HSE06-D3(BJ) on r²SCAN+rVV10 geometries run on a parallel bilayer of GaSe-type AlSe on SnS2 midway between AbC AbbA and AbC BccB stacking, sites lettered from the bottom, anions in capitals, strained to a common lattice (remark: not checked against measurements) finished: Δφ (electrostatic potential in vacuum, above minus below) = 42.4 mV
optB86b-vdW run on bilayer of GaSe-type In2SSe (S-In-In-Se from the bottom) on InSe in AbbA BaaB stacking, anion positions in capital letters, lowest plane first, strained to remove the lattice mismatch (remark: not checked against measurements) finished: Δφ (electrostatic potential in vacuum, above minus below) = 149.5 mV, interlayer shear phonon frequency with the layers treated as rigid = 12.6 cm-1, interlayer breathing mode of rigid layers = 24.8 cm-1
HSE06-D3(BJ) on r²SCAN+rVV10 geometries run on parallel bilayer of CdI2-type ZnBr2 on PtSe2 midway between AbC AbC and AbC BcA stacking, anion positions in capital letters, lowest plane first, strained to remove the lattice mismatch (remark: not checked against measurements) finished: Δφ (electrostatic potential in vacuum, above minus below) = 136.3 mV
rev-vdW-DF2 run on bilayer of GaSe-type GaInSe2 (Se-Ga-In-Se from the bottom) on ZrSe2 in AbC BccB stacking, anion positions in capital letters, lowest plane first, strained to remove the lattice mismatch (remark: not checked against measurements) finished: Δφ (electrostatic potential in vacuum, above minus below) = -236.3 mV, interlayer shear phonon frequency with the layers treated as rigid = 10.8 cm-1, interlayer breathing mode of rigid layers = 27.6 cm-1
optB86b-vdW run on bilayer of SnSSe (S-Sn-Se from the bottom) in AbC AcB stacking, stacking listed bottom to top, anions in uppercase (remark: not checked against measurements) finished: Δφ (electrostatic potential in vacuum, above minus below) = 578.9 mV, interlayer shear phonon frequency with the layers treated as rigid = 17.5 cm-1, interlayer breathing mode of rigid layers = 29.3 cm-1
HSE06-D3(BJ) on r²SCAN+rVV10 geometries run on a bilayer of GaSe-type GaInTe2 (Te-Ga-In-Te from the bottom) in AbbA BccB stacking, sites lettered from the bottom, anions in capitals (remark: not checked against measurements) finished: Δφ (electrostatic potential in vacuum, above minus below) = -268.7 mV
optB86b-vdW run on AP-stacked CdCl2-on-SnSe2 bilayer in the AbC CbA registry, anion positions in capital letters, lowest plane first, strained to remove the lattice mismatch (remark: not checked against measurements) finished: Δφ (electrostatic potential in vacuum, above minus below) = 47.6 mV
rev-vdW-DF2 run on bilayer of ZrSSe (S-Zr-Se from the bottom) in AbC CaB stacking, stacking listed bottom to top, anions in uppercase (remark: not checked against measurements) finished: Δφ (electrostatic potential in vacuum, above minus below) = -109.8 mV